Calculated properties

HSE06 predicts that H_i in a-In-W-O (In:W = 14:1) (model 4 (156 atoms/cell), Fermi level at EC, reservoir ½H₂) (remark: a learned potential made the glass; not checked against measurements; the trap may ionise in a larger cell; includes a lasting rearrangement of the glass) has a formation energy at the most stable site (charge -1, as a hydroxyl beside two trapped electrons) of -0.10 eV. r2SCAN predicts that interstitial H in amorphous In-Si-Zn oxide (In:Si:Zn = 3:1:2) (145-atom sample no. 1, Fermi level at the conduction band minimum, against ½H2) (remark: a learned potential made the glass; not checked against measurements; includes a lasting rearrangement of the glass) has a formation energy at the most stable site (charge -1, as a hydroxyl beside two trapped electrons) of 0.68 eV. r2SCAN predicts that H_i in a-In-W-O (In:W = 5:1) (model 1 (165 atoms/cell), Fermi level at EC, reservoir ½H₂) (remark: a learned potential made the glass; not checked against measurements) has a formation energy at the most stable site (charge +1) of -1.14 eV and a formation energy at the most stable site (charge -1, counting only the hydride at -1) of 0.56 eV. r2SCAN predicts that interstitial H in amorphous In-Sn oxide (In:Sn = 5:1) (155-atom sample no. 4, Fermi level at the conduction band minimum, against ½H2) (remark: a learned potential made the glass; not checked against measurements) has a formation energy at the most stable site (charge +1) of -1.98 eV and a formation energy at the most stable site (charge -1, counting only the hydride at -1) of 0.83 eV.